Calculated properties

Task: estimate the PBEsol ΔSCF on HSE06 geometries result for an O atom (bonded to 1 Zn at 1.98 Å and 3 In at 2.14 to 2.36 Å; 4.6 Å from the defect's centre; 2.5 Å into the amorphous In3GaZn2O8 from the interface) at an O vacancy (charge +2; 5.2 Å into the amorphous In3GaZn2O8 from the interface) in a stack of bilayer of a-Al2O3 on top of a-In3GaZn2O8 (remark: atoms' shifts narrowly missed their lab check; one small model of the interface; includes a wider rearrangement of the stack).
Answer: O 1s BE shift (reference: mean peak position inside the amorphous In3GaZn2O8, defect absent) 0.33 eV, initial-state (IS) core-level shift ΔE_IS of O 1s, with the mean binding energy inside the defect-free amorphous In3GaZn2O8 taken as zero 0.48 eV and screening contribution to the O 1s binding-energy shift with respect to the average inside the a-In3GaZn2O8 without the defect -0.15 eV

Task: estimate the HSE06 on r²SCAN+rVV10 geometries result for AlN in the flat-layer P6_3/mmc-type hexagonal structure (planarity imposed), with Zn on 12.5% and Ge on 12.5% of cation sites (relaxed lattice parameters and positions (zero stress), one Al36Zn6Ge6N48 SQS, no configurational averaging) (remark: not checked against measurements).
Answer: highest occupied level relative to that of the wurtzite phase, aligned at the anions 0.94 eV and conduction band edge position relative to the wurtzite conduction band edge, aligned at the anions 0.17 eV

Q: What does r²SCAN ΔSCF on HSE06 geometries give for a Si atom (bonded to 1 H at 1.71 Å and 3 C at 1.83 to 1.85 Å; bonded to the added H; 0.9 Å into the 4H-SiC from the interface at the Si face (0001) of 4H-SiC) at an O vacancy with added H (charge +1; 0.8 Å into the amorphous SiO2 from the interface at the Si face (0001) of 4H-SiC) in a stack of 4H-SiC with a nitrided SiO2 dielectric on its polar faces (remark: atoms' shifts narrowly missed their lab check; one small model of the interface; a lower structure may be missing; the frozen core made Si's shifts 12% too large in test molecules)?
A: The Si 2p core-level shift relative to the mean binding energy inside defect-free 4H-SiC is 1.16 eV.

Task: estimate the DFT-LDA result for GaN in the flat-layer P6_3/mmc-type hexagonal structure (planarity imposed), with Zn on 16.7% and Sn on 16.7% of cation sites (relaxed lattice parameters and positions (zero stress), one Ga32Zn8Sn8N48 SQS, no configurational averaging) (remark: not checked against measurements).
Answer: relative energy with respect to the wurtzite phase 387.3 meV per formula unit

Task: estimate the HSE result for Gd_{Al} in InAl3As4 (indium aluminum arsenide) in P-43m (alloy with ordered site occupancies).
Answer: shortest Gd–As bond length, q = 0 2.77 angstrom and Gd off-site displacement, q = 0 0.04 angstrom

Task: estimate the DFT-LDA result for cobalt on the Ni sublattice at the Σ3 (111)[1-10] symmetric tilt grain boundary in NiAl with the CsCl structure (with 7.04 solute atoms per square nanometre) (remark: the functionals differ on the solute's moment).
Answer: magnetic moment at the Co solute site 0.00 μ_B

Q: What does TASK give for nitrogen on the oxygen site near the interface of a-HfO2 on a-InGa3Zn2O8 (0.6 Å deep in the a-InGa3Zn2O8 layer measured from interface 1, bonded to 1 Ga, 1 Hf and 1 Zn) (remark: one site in one model; a metastable level in HSE06; the glass itself may hold the carrier; includes a wider rearrangement of the stack; not converged with the cell's size; an unsure charge correction; the same calculation in HSE06 missed its lab check)?
A: The ε(+5/+4) − E_VBM, a-InGa3Zn2O8 is 2.12 eV.

Task: estimate the LAK on r²SCAN geometries result for an O atom (bonded to 2 In and 2 Zn; 3.02 Å from the defect) at an O vacancy (charge 0; the missing O was bonded to 1 Ga and 3 Zn; nearest metals Zn at 1.2 Å, Ga at 1.9 Å, Zn at 2.3 Å, Zn at 2.6 Å and Zn at 3.6 Å) in amorphous InGaZnO_x (In/Ga/Zn molar ratio 2/1/2) (remark: such values missed their lab check; a learned potential made the glass).
Answer: ¹⁷O C_Q 3.40 MHz

Task: estimate the RPBE ΔSCF on r²SCAN+rVV10 geometries result for a surface Ru atom (bonded to 9 Ru, and to O of the adsorbate; 0.1 Å above the adsorbate-free surface's top heavy atom; one of 3 alike) beside intact adsorbed Hf(OEt)4 on bare Ru(0001) (coverage 0.63 per nm²) (remark: its lab check passed, but had no case like this).
Answer: Ru 3d5/2 BE (vs. E_F, one-point calibration to experiment) 279.86 eV and XPS chemical shift of Ru 3d5/2 from the substrate component -0.14 eV

Q: What does rev-vdW-DF2 give for bilayer MoSSe along the AbA BcB → AbA CaC sliding path (bottom layer Se-Mo-S, top layer S-Mo-Se, read upward) (under -2% biaxial strain, stacking listed bottom to top, anions in uppercase) (remark: not checked against measurements; sensitive to the choice of valence shells)?
A: The layer-layer binding energy is 22.95 meV/Å^2, the potential energy barrier for sliding one layer over the other is 16.45 meV per unit cell, the interlayer sliding barrier per unit area is 1.898 meV/Å^2 and the maximum lateral force per unit area during interlayer sliding is 527 MPa.

Q: What does ωB97M-V with measured sublimation enthalpies give for the reaction MoOF4(g) + 5/3 CH3CH(CH3)OH(g) → Mo(s) + 3/2 CH3C(CH3)O(g) + 1/2 CO2(g) + 1/6 H2O(g) + 4 HF(g) (remark: this method missed its lab check)?
A: The ΔH_298K for the reaction is 1.03 eV.

Q: What does LAK on r²SCAN geometries give for heavily carbon-doped AlP (F-43m, 1.5×10²¹ dopant atoms/cm³ on 6.25% of the aluminum sites) (periodic charge-neutral doping, pristine r2SCAN lattice constants, SOC not included) (remark: not checked against measurements)?
A: The net magnetic moment per dopant is 0.95 μ_B, the local magnetic moment of C is 0.13 μ_B and the magnetic moment on the nearest neighbors of C is 0.18 μ_B.

Task: estimate the HSE06 ΔSCF on r²SCAN geometries result for the nearest metal to an H on metal at an O vacancy holding one H (charge -1; with two electrons trapped on metals) in amorphous Ga-Zn mixed oxide with a molar Ga-to-Zn ratio of 5:1 (remark: not checked against measurements; a learned potential made the glass).
Answer: Zn 2p ΔBE spread (1σ over the 4 selected sites that are Zn) 0.20 eV

Q: What does HISS give for a normal Si-Si bond with added nitrogen near the Si(001)/SiO2 interface in model 3 (d_int = 1.6 Å (in Si, from interface #1)) (remark: one site in one model; the defect moves or rebonds away from this site; its rebonding leaves an atom further out short of a bond; the same calculation in HSE06 missed its lab check)?
A: The defect level (+1/-1) above E_V of silicon is 1.28 eV.

Task: estimate the LAK on r²SCAN geometries result for an In atom (bonded to 6 O and 1 H; to 7 O without the defect; 2.29 Å from the defect) at an O vacancy holding two H (charge 0; as two H on metals; the missing O was bonded to 1 In and 2 Ga; nearest metals Ga at 2.0 Å, Ga at 2.1 Å, In at 2.4 Å, In at 2.9 Å and Ga at 3.6 Å) in amorphous In-Ga mixed oxide with a molar In-to-Ga ratio of 2:1 (remark: such values missed their lab check, which had only other elements; a learned potential made the glass).
Answer: indium-115 quadrupolar coupling C_Q -190 MHz

Q: What does r²SCAN with half a core hole give for an O atom (of a hydroxyl; neighbours Zn at 1.98 Å (which has 4 O), Zn at 2.05 Å (4 O), Zn at 2.08 Å (4 O); H at 0.997 Å; 1.0 Å from the defect) at interstitial H (charge +1; as a hydroxyl; nearest metals Zn at 2.4 Å, Zn at 2.4 Å, Zn at 2.5 Å, Ga at 2.6 Å and Zn at 2.6 Å) in amorphous In-Ga-Zn oxide (In:Ga:Zn = 1:3:6) (1 eV broadening, energy scale calibrated to ZnO's measured peak) (remark: such values missed their lab check; a learned potential made the glass)?
A: The onset energy of the oxygen K-edge NEXAFS spectrum at the 0.25 Mb level is 533.86 eV, the centre of gravity of the oxygen K-edge X-ray absorption spectrum over 528–548 eV is 540.49 eV, the energy of the 1st of 4 peaks in the oxygen K-edge X-ray absorption spectrum is 536.0 eV, the hν at the 2nd of 4 O K-edge absorption maxima is 538.6 eV, the photon energy at the 3rd of 4 O K-edge absorption maxima is 541.2 eV and the energy position of peak 4 of 4 in the O K-edge X-ray absorption near-edge structure is 546.4 eV.

Q: What does r²SCAN+rVV10 give for a surface O atom (bonded to 3 Y, and to Hf of the adsorbate; 0.6 Å below the adsorbate-free surface's top heavy atom; one of 3 alike) beside reacted HfCl4 (split into Cl3Hf (on O and Y) and Cl (on Y)) on OH-terminated bixbyite Y2O3(111) with a bridging OH density of 3.1 nm⁻² (coverage 0.52 × 10¹⁴ cm⁻²) (remark: other products may be lower)?
A: The shortest O–Y bond is 2.29 angstrom, the maximum O–Y bond length is 2.55 angstrom and the oxygen–hafnium bond distance to the adsorbate is 2.06 angstrom.

Task: estimate the LAK on r²SCAN geometries result for an O atom (bonded to 2 Ga and 1 Zn; 2.57 Å from the defect) at an O vacancy holding one H (charge +1; as H on metal; the missing O was bonded to 1 In and 2 Ga; nearest metals Ga at 1.6 Å, In at 2.5 Å, Ga at 2.8 Å, Ga at 2.8 Å and In at 3.2 Å) in amorphous InGaZnO_x (In/Ga/Zn molar ratio 2/3/1) (remark: such values missed their lab check; a learned potential made the glass; includes a lasting rearrangement of the glass).
Answer: ¹⁷O C_Q 5.70 MHz

Task: estimate the LAK on r²SCAN geometries result for a Ga atom (bonded to 5 O at 1.89 to 1.98 Å) in amorphous In-Ga mixed oxide with a molar In-to-Ga ratio of 1:5 (undefected host, quenched structure no. 7) (remark: such values missed their lab check; a learned potential made the glass).
Answer: ⁷¹Ga quadrupolar coupling constant C_Q -17.0 MHz

Q: What does r²SCAN give for interstitial H in amorphous Ga-Sn oxide (Ga:Sn = 1:1) (charge -1, as a hydroxyl whose O is bonded to Sn at 2.14 Å, Sn at 2.22 Å, with the next O 1.65 Å from H) (remark: a learned potential made the glass; this method's wavenumbers just missed their lab check)?
A: The calculated harmonic O-H stretch frequency is 2844 cm^-1, the O-H bond length is 1.011 angstrom and the QTAIM charge of H is 0.61 e.

Q: What does HSE give for the (La_{Al} + Hf_{Al}) complex in α-aluminium oxide (most favourable atomic arrangement for each defect charge) (remark: the supercell may bias an open shell's anisotropy; not checked against measurements)?
A: The change in formation energy per unit tensile biaxial strain in the (001) plane for charge state -1 with the Fermi level at the valence band maximum is -1018 meV/%, the minimum ∂E_form/∂ε over orientations, uniaxial tension along [100] with lateral relaxation, charge state -1, Fermi level at E_v is -398 meV/% and the maximum strain derivative of the defect formation energy over orientations, uniaxial tension along [100], charge state -1, Fermi level at the VBM is -334 meV/%.

Q: What does ωB97M-V/C-PCM//B3LYP-D4 give for OH⁻ attack in water that cleaves the Ge–O bond of Ge(OH)2F-OSiH3 (a molecular model of SiGe oxide) (with 3 extra explicit water molecules and 1 M etchant, via an associative route) (remark: this method missed its lab check; in ωB97M-V/SMD it lies below a neighboring minimum, so is no barrier from that side)?
A: The ΔG(TS3, 2 H transfers) vs. separated reactants at 25 °C is -12.4 kJ mol⁻¹.

Q: What does r²SCAN with semicore states give for a Ga atom (bonded to 4 O at 1.83 to 1.89 Å) in amorphous Ga-Zn mixed oxide with a molar Ga-to-Zn ratio of 2:1 (undefected host, quenched structure no. 8) (remark: such values missed their lab check; a learned potential made the glass)?
A: The ⁷¹Ga quadrupolar coupling constant C_Q is 21.0 MHz.

Task: estimate the r²SCAN+rVV10 result for an SnS-type monolayer of Si2SeTe (Si and Se above, Si and Te below) (in a form with no polar shift, on its own relaxed lattice) (remark: not checked against measurements; the gap closes away from the polar form, so it's sensitive to the k-mesh).
Answer: E_tot w.r.t. the polar form 167.54 meV per 4-atom cell

Q: What does LAK on r²SCAN geometries give for F-43m GaP containing 7.7×10²⁰ cm⁻³ of C_Ga defects (3.12% of Ga sites) (periodic charge-neutral doping, pristine r2SCAN lattice constants, SOC not included) (remark: not checked against measurements)?
A: The energy of the L valley above the CBM (undoped) is 0.230 eV and the E_c(Γ) − E_CBM in the undoped host is 0.665 eV.

Q: What does r²SCAN+rVV10 give for the ligand transfer O* + SF4 → O-SF3* + F*, which hands F to a top Co atom (originally bonded to 5 O) on bare CoO(100) (1.42 nm² cell) (remark: not checked against measurements; includes a rearrangement of the surface)?
A: The reaction energy from the separated reactants to the product is -1.23 eV.

Q: What does r²SCAN+rVV10 give for the etch step (*C)2(*CH)CH + OH(g) → (*C)2(*CH)C• + H2O(g) (OH• taking H) on diamond(100)-(2×1), with one H on each dimer atom (1.01 nm² cell) (remark: this method missed its lab check on barriers; no saddle was found; semilocal DFT tends to lower or remove radicals' barriers; the barrier from the intact adsorbed state is unknown)?
A: The barrier height measured from the initial state of the reaction path is 0.00 eV and the overall activation energy with desorption included, taken as the largest climb from any state to a later one is 0.35 eV.

Q: What does r²SCAN on HSE06 geometries give for the (Si_{Hf} + C_{O}) complex in ferroelectric orthorhombic hafnium dioxide (charge +1, spin 1/2, on the O site with 4 Hf at a mean 2.18 Å, about C1 symmetry, nucleus: Hf with 7 O at 2.03 to 2.27 Å, 3.47 Å from the atom with the most spin) (remark: the electron may be partly the host's own)?
A: The net unpaired spin inside the atomic Voronoi polyhedron is 0.011 electrons.

Q: What does binary-encounter-Bethe (BEB) theory on G0W0 levels//ωB97X-D3(BJ) give for gaseous AlMe2Cl (name: chlorodimethylaluminium (DMAC)) (remark: not checked against measurements)?
A: The total electron ionization cross section at 12 eV is 0.232 Å², the total electron ionization cross section at 15 eV is 1.77 Å², the total electron ionization cross section at 20 eV is 5.11 Å², the total electron ionization cross section at 30 eV is 9.42 Å², the total electron ionization cross section at 50 eV is 12.5 Å² and the total electron ionization cross section at 70 eV is 13.0 Å².

Task: estimate the r²SCAN+rVV10 on r²SCAN geometries result for one impact of a neutral 25 eV Ne atom on bare Si(100), with buckled dimers (p(2×2)) (incident along the normal, on a line that passes 1.79 Å from Si at the top and 0.84 Å from Si 1.4 Å below the top, slab at 0 K) (remark: not checked against measurements; one trajectory, not a mean; too near zero to tell its sign).
Answer: total-energy difference, final state (relaxed slab, departed species at rest) minus initial state (undisturbed slab, free projectile) 0.18 eV

Task: estimate the ωB97M-V/SMD//B3LYP-D4 with no outer waters result for the uptake of one C6H6O2 by [WO2(C6H4O2)(OH)(H2O)]⁻ in water, releasing 2 H2O and forming [WO(C6H4O2)2(OH)]⁻ (ligand, in any protonation state: catecholate) (remark: not checked against measurements, and ωB97M-V/SMD's mean absolute error on binding constants is 9.3 log units).
Answer: logarithmic equilibrium constant log K at 25 °C 1.2 and standard molar Gibbs energy of reaction at 25 °C -6.9 kJ mol⁻¹

Task: estimate the ωB97M-V/SMD//B3LYP-D4 result for Si–H bond breaking in the silicon cluster model Si(SiH3)2(OH)–H by the HF2⁻ anion and NH4⁺ cation in aqueous solution (3 more waters included explicitly, 1 mol dm⁻³ etchant with its components already associated, proceeds associatively) (remark: this method missed its lab check).
Answer: gas-phase electronic contribution to the activation free energy at 25 °C 38.0 kJ mol⁻¹, solvation contribution to the Gibbs free energy of activation (implicit solvent, 25 °C) -24.6 kJ mol⁻¹, ZPE correction to the activation free energy at 25 °C 3.4 kJ mol⁻¹, thermal enthalpy component of the free energy barrier at 25 °C -3.7 kJ mol⁻¹ and −TΔS contribution to ΔG‡ at 25 °C 59.3 kJ mol⁻¹